Calculated properties

crystal & space group & method & DOS at E$_{F}$ with SOC [per eV per atom] \\
\hline
orthorhombic La$_{2}$GeSb & No. 63 & r2SCAN+rVV10 & 0.50 \\
orthorhombic SnGa$_{3}$Y$_{4}$ & No. 44 & r2SCAN & 0.59 \\